Calculated properties

Within PBE0-D3(BJ)//ωB97X-D3(BJ), the abstraction reaction RhH(CO)<sub>4</sub> + CF<sub>3</sub> → Rh(CO)<sub>4</sub> + CHF<sub>3</sub> in the gas phase (remark: the same calculation in ωB97M-V missed its lab check on transition metals' reaction enthalpies) is found to have an enthalpy of reaction at 298 K of -154.3 kJ/mol.
Within PBE0-D3(BJ)//ωB97X-D3(BJ), the metathesis reaction MoH(O)<sub>2</sub>Cl + BH<sub>3</sub> → MoH<sub>2</sub>(O)<sub>2</sub> + BH<sub>2</sub>Cl in the gas phase (remark: not checked against measurements) is found to have an enthalpy of reaction at 298 K of 50.0 kJ/mol.
Within PW6B95-D3(BJ)//ωB97X-D3(BJ), the gas-phase ligand exchange Ti(N(CH3)2)4 + BCl3 → Ti(N(CH3)2)3Cl + BCl2N(CH3)2 (remark: not checked against measurements) is found to have an enthalpy of reaction at 298 K of -177.8 kJ/mol.
Within PBE0-D3(BJ)//ωB97X-D3(BJ), the metathesis reaction GaF<sub>3</sub> + SnCl<sub>4</sub> → GaClF<sub>2</sub> + SnCl<sub>3</sub>F in the gas phase (remark: not checked against measurements) is found to have an enthalpy of reaction at 298 K of -2.0 kJ/mol.
Within ωB97M-V//ωB97X-D3(BJ), the gas-phase reaction Sn(CH<sub>3</sub>O)<sub>2</sub>(CH<sub>3</sub>)<sub>2</sub> + CH<sub>3</sub>OH → Sn(CH<sub>3</sub>O)<sub>3</sub>(CH<sub>3</sub>) + CH<sub>4</sub> is found to have an enthalpy of reaction at 298 K of -43.5 kJ/mol, a reaction Gibbs energy Δ<sub>r</sub>G at 100 °C and 1 bar of -28.1 kJ/mol, a reaction Gibbs energy Δ<sub>r</sub>G at 200 °C and 1 bar of -24.3 kJ/mol, a reaction Gibbs energy Δ<sub>r</sub>G at 300 °C and 1 bar of -20.6 kJ/mol and a reaction Gibbs energy Δ<sub>r</sub>G at 400 °C and 1 bar of -16.8 kJ/mol.
Within PBE0-D3(BJ)//ωB97X-D3(BJ), the metathesis reaction WH<sub>3</sub>Cl<sub>2</sub> + AlH<sub>3</sub> → WH<sub>4</sub>Cl + AlH<sub>2</sub>Cl in the gas phase (remark: not checked against measurements; strong spin-orbit coupling is left out) is found to have an enthalpy of reaction at 298 K of -9.6 kJ/mol.
Within CCSD(T)//ωB97X-D3(BJ), the metathesis reaction TaH<sub>2</sub>I<sub>3</sub> + SiH<sub>4</sub> → TaH<sub>3</sub>I<sub>2</sub> + SiH<sub>3</sub>I in the gas phase (remark: not checked against measurements) is found to have an enthalpy of reaction at 298 K of 81.9 kJ/mol.
the gas-phase ligand exchange In(CH3)3 + SnCl4 → In(CH3)2Cl + Sn(CH3)Cl3 was studied in PW6B95-D3(BJ)//ωB97X-D3(BJ) (remark: not checked against measurements), where its enthalpy of reaction at 298 K equals -96.7 kJ/mol.
the gas-phase reaction Rh(C2H5C5H4)(CO)2 + PH<sub>3</sub> → Rh(PH<sub>2</sub>)(CO)<sub>2</sub> + C2H5C5H5 (EtCpH: 1-ethylcyclopentadiene) was studied in ωB97M-V//ωB97X-D3(BJ) (remark: this method missed its lab check on transition metals' reaction enthalpies), where its enthalpy of reaction at 298 K equals 145.6 kJ/mol, its reaction Gibbs energy Δ<sub>r</sub>G at 100 °C and 1 bar equals 129.1 kJ/mol, its reaction Gibbs energy Δ<sub>r</sub>G at 200 °C and 1 bar equals 124.3 kJ/mol, its reaction Gibbs energy Δ<sub>r</sub>G at 300 °C and 1 bar equals 119.5 kJ/mol and its reaction Gibbs energy Δ<sub>r</sub>G at 400 °C and 1 bar equals 114.7 kJ/mol.
Within PW6B95-D3(BJ)//ωB97X-D3(BJ), the gas-phase protolysis Pt(CH3)2CpCl + HCl → Pt(CH3)CpCl2 + CH4 (remark: the same calculation in ωB97M-V missed its lab check on transition metals' reaction enthalpies) is found to have an enthalpy of reaction at 298 K of -52.3 kJ/mol.
the protonolysis reaction ReF<sub>6</sub> + HN(CH<sub>3</sub>)<sub>2</sub> → Re(N(CH<sub>3</sub>)<sub>2</sub>)F<sub>5</sub> + HF in the gas phase was studied in r2SCAN-D4//ωB97X-D3(BJ) (remark: the same calculation in ωB97M-V missed its lab check on transition metals' reaction enthalpies; strong spin-orbit coupling is left out), where its enthalpy of reaction at 298 K equals -74.7 kJ/mol.
the gas-phase reaction VI4 + H2O → VI3(OH) + HI was studied in CCSD(T)//PBE0-D3(BJ) (remark: not checked against measurements; the program warned about an electronic state), where its reaction enthalpy at 298 K equals 16.1 kJ/mol.
Within r2SCAN-D4//ωB97X-D3(BJ), the gas-phase reaction MoF<sub>6</sub> + CH<sub>3</sub>SH → Mo(CH<sub>3</sub>S)F<sub>5</sub> + HF (remark: the same calculation in ωB97M-V missed its lab check on transition metals' reaction enthalpies) is found to have an enthalpy of reaction at 298 K of 31.8 kJ/mol.
Within PBE0-D3(BJ)//ωB97X-D3(BJ), the gas-phase oxidative addition Ru(cod)(CO)2 + H2O → RuH(cod)(OH)(CO)2 (cod: 1,5-cyclooctadiene) (remark: the same calculation in ωB97M-V missed its lab check on transition metals' reaction enthalpies) is found to have an enthalpy of reaction at 298 K of -10.3 kJ/mol.
the gas-phase abstraction Rh(EtCp)(chd) + F → Rh(cyclo[C(CHCH3)CHCHCHCH])(chd) + HF (chd: 1,3-cyclohexadiene) was studied in r2SCAN-D4//ωB97X-D3(BJ) (remark: the same calculation in ωB97M-V missed its lab check on transition metals' reaction enthalpies), where its enthalpy of reaction at 298 K equals -209.5 kJ/mol.
the metathesis reaction Ta(CH<sub>3</sub>)<sub>3</sub>Cl<sub>2</sub> + SiCl(CH<sub>3</sub>)<sub>3</sub> → Ta(CH<sub>3</sub>)<sub>2</sub>Cl<sub>3</sub> + Si(CH<sub>3</sub>)<sub>4</sub> in the gas phase was studied in PW6B95-D3(BJ)//ωB97X-D3(BJ) (remark: not checked against measurements), where its enthalpy of reaction at 298 K equals -43.0 kJ/mol.
Within ωB97M-V//ωB97X-D3(BJ), the homogeneous gas-phase protolytic reaction between RuF5 and CH3OH producing Ru(CH3O)F4 and HF (remark: this method missed its lab check on transition metals' reaction enthalpies) is found to have an enthalpy of reaction at 298 K of -71.2 kJ/mol, a reaction Gibbs energy Δ<sub>r</sub>G at 100 °C and 1 bar of -64.5 kJ/mol, a reaction Gibbs energy Δ<sub>r</sub>G at 200 °C and 1 bar of -62.7 kJ/mol, a reaction Gibbs energy Δ<sub>r</sub>G at 300 °C and 1 bar of -61.1 kJ/mol and a reaction Gibbs energy Δ<sub>r</sub>G at 400 °C and 1 bar of -59.7 kJ/mol.
Within ωB97M-V//ωB97X-D3(BJ) (ωB97X-V for some structures), the gas-phase oxidative addition Ru(cymene) + CH3OH → RuH(cymene)(CH3O) (cymene: p-cymene) (remark: this method missed its lab check on transition metals' reaction enthalpies) is found to have an enthalpy of reaction at 298 K of -156.4 kJ/mol, a reaction Gibbs energy Δ<sub>r</sub>G at 100 °C and 1 bar of -87.3 kJ/mol, a reaction Gibbs energy Δ<sub>r</sub>G at 200 °C and 1 bar of -67.9 kJ/mol, a reaction Gibbs energy Δ<sub>r</sub>G at 300 °C and 1 bar of -48.6 kJ/mol and a reaction Gibbs energy Δ<sub>r</sub>G at 400 °C and 1 bar of -29.4 kJ/mol.
the abstraction reaction AlH(CH<sub>3</sub>)<sub>2</sub> + O → AlH(CH<sub>2</sub>)(CH<sub>3</sub>) + OH in the gas phase was studied in PW6B95-D3(BJ)//ωB97X-D3(BJ), where its enthalpy of reaction at 298 K equals -17.2 kJ/mol.
the gas-phase protolysis Ta(CH3O)5 + HCl → Ta(CH3O)4Cl + CH3OH was studied in PW6B95-D3(BJ)//ωB97X-D3(BJ) (remark: the same calculation in ωB97M-V missed its lab check on transition metals' reaction enthalpies), where its enthalpy of reaction at 298 K equals -33.9 kJ/mol.
Within PW6B95-D3(BJ)//ωB97X-D3(BJ), the gas-phase ligand exchange Hf(N(CH3)2)4 + Al(CH3)2Cl → Hf(N(CH3)2)3Cl + Al(N(CH3)2)(CH3)2 (remark: not checked against measurements) is found to have an enthalpy of reaction at 298 K of -44.0 kJ/mol.
the gas-phase protolysis Al(OH)2Cl + H2O → Al(OH)3 + HCl was studied in PW6B95-D3(BJ)//ωB97X-D3(BJ), where its enthalpy of reaction at 298 K equals 21.7 kJ/mol.
Within r2SCAN-D4//ωB97X-D3(BJ), the gas-phase reaction GeH<sub>4</sub> + HN(CH<sub>3</sub>)<sub>2</sub> → GeH<sub>3</sub>N(CH<sub>3</sub>)<sub>2</sub> + H<sub>2</sub> is found to have an enthalpy of reaction at 298 K of 9.1 kJ/mol.
Within r2SCAN-D4//ωB97X-D3(BJ), the gas-phase protolysis MoO2(CH3O)Br + CH3OH → MoO2(CH3O)2 + HBr (remark: the same calculation in ωB97M-V missed its lab check on transition metals' reaction enthalpies) is found to have an enthalpy of reaction at 298 K of 17.7 kJ/mol.
the metathesis reaction VOCl<sub>3</sub> + AlH(CH<sub>3</sub>)<sub>2</sub> → VH(O)Cl<sub>2</sub> + Al(CH<sub>3</sub>)<sub>2</sub>Cl in the gas phase was studied in r2SCAN-D4//ωB97X-D3(BJ) (remark: not checked against measurements), where its enthalpy of reaction at 298 K equals -25.5 kJ/mol.
Within PBE0-D3(BJ)//ωB97X-D3(BJ), the gas-phase protolysis Al(CH3)2Cl + HBr → Al(CH3)2Br + HCl is found to have an enthalpy of reaction at 298 K of -0.4 kJ/mol.
the abstraction reaction SiH<sub>2</sub>Cl<sub>2</sub> + Br → SiHCl<sub>2</sub> + HBr in the gas phase was studied in ωB97M-V//ωB97X-D3(BJ), where its enthalpy of reaction at 298 K equals 27.7 kJ/mol, its reaction Gibbs energy Δ<sub>r</sub>G at 100 °C and 1 bar equals 15.3 kJ/mol, its reaction Gibbs energy Δ<sub>r</sub>G at 200 °C and 1 bar equals 11.9 kJ/mol, its reaction Gibbs energy Δ<sub>r</sub>G at 300 °C and 1 bar equals 8.5 kJ/mol and its reaction Gibbs energy Δ<sub>r</sub>G at 400 °C and 1 bar equals 5.2 kJ/mol.
the protonolysis reaction HfF<sub>4</sub> + HN(CH<sub>3</sub>)<sub>2</sub> → Hf(N(CH<sub>3</sub>)<sub>2</sub>)F<sub>3</sub> + HF in the gas phase was studied in PBE0-D3(BJ)//ωB97X-D3(BJ) (remark: the same calculation in ωB97M-V missed its lab check on transition metals' reaction enthalpies), where its enthalpy of reaction at 298 K equals 97.5 kJ/mol.
Within ωB97M-V//ωB97X-D3(BJ), the vapor-phase conversion of InF3 to In(CH3N(CH3)NH)F2 by protonolysis with (CH3)2NNH2 (byproduct HF) is found to have an enthalpy of reaction at 298 K of 14.3 kJ/mol, a reaction Gibbs energy Δ<sub>r</sub>G at 100 °C and 1 bar of 22.2 kJ/mol, a reaction Gibbs energy Δ<sub>r</sub>G at 200 °C and 1 bar of 25.0 kJ/mol, a reaction Gibbs energy Δ<sub>r</sub>G at 300 °C and 1 bar of 27.7 kJ/mol and a reaction Gibbs energy Δ<sub>r</sub>G at 400 °C and 1 bar of 30.4 kJ/mol.
Within PBE0-D3(BJ)//ωB97X-D3(BJ), the abstraction reaction Ga(CH<sub>3</sub>)<sub>3</sub> + O → Ga(CH<sub>2</sub>)(CH<sub>3</sub>)<sub>2</sub> + OH in the gas phase is found to have an enthalpy of reaction at 298 K of -19.4 kJ/mol.
the gas-phase reaction Hf(CH<sub>3</sub>O)(NH<sub>2</sub>)<sub>3</sub> + NH<sub>3</sub> → Hf(NH<sub>2</sub>)<sub>4</sub> + CH<sub>3</sub>OH was studied in PBE0-D3(BJ)//ωB97X-D3(BJ) (remark: the same calculation in ωB97M-V missed its lab check on transition metals' reaction enthalpies), where its enthalpy of reaction at 298 K equals 75.5 kJ/mol.
the gas-phase reaction SiHCl<sub>2</sub>NH<sub>2</sub> + NH<sub>3</sub> → SiCl<sub>2</sub>(NH<sub>2</sub>)<sub>2</sub> + H<sub>2</sub> was studied in ωB97M-V//ωB97X-D3(BJ), where its enthalpy of reaction at 298 K equals -69.3 kJ/mol, its reaction Gibbs energy Δ<sub>r</sub>G at 100 °C and 1 bar equals -53.6 kJ/mol, its reaction Gibbs energy Δ<sub>r</sub>G at 200 °C and 1 bar equals -50.2 kJ/mol, its reaction Gibbs energy Δ<sub>r</sub>G at 300 °C and 1 bar equals -47.1 kJ/mol and its reaction Gibbs energy Δ<sub>r</sub>G at 400 °C and 1 bar equals -44.4 kJ/mol.